Computed values

At the PBEsol+SOC level, PuTa$_2$Rh$_9$ (P$\bar{3}$m1, no. 164) (remark: doubtful: the cells may be in different spin or electronic states, so their differences needn't come from the stated change) shows a ΔE$_{mix}$ vs. Pm$\bar{3}$m PuRh$_3$ and Pm$\bar{3}$m TaRh$_3$ of -15.70 meV atom⁻¹.